* amorphous InGaZnO4 (cooled at 3 K/ps), O atom (bonded to 1 In, 1 Ga and 2 Zn; 2.96 Å from the defect) at an O vacancy holding two H (charge 0; as two H on metals; the missing O was bonded to 2 In, 1 Ga and 1 Zn; nearest metals Ga at 1.7 Å, Zn at 2.0 Å, In at 2.2 Å, In at 2.6 Å and Zn at 3.3 Å): HSE06 on r²SCAN geometries (remark: such values missed their lab check; a learned potential made the glass) ¹⁷O quadrupole coupling constant (C_Q) -4.02 MHz
* a-InGaZnO (In:Ga:Zn = 2:1:1), O atom (bonded to 1 In, 1 Ga and 1 Zn; to 2 In, 1 Ga and 1 Zn without the defect; 2.71 Å from the defect) at interstitial H (charge -1; as a hydroxyl; nearest metals In at 2.7 Å, In at 2.8 Å, In at 2.9 Å, Ga at 2.9 Å and Ga at 2.9 Å): HSE06 on r²SCAN geometries (remark: such values missed their lab check; a learned potential made the glass; metals trap two of the electrons, and in HSE06 such forms are almost never as stable as charge +1; includes a lasting rearrangement of the glass) ¹⁷O quadrupole coupling constant (C_Q) -4.26 MHz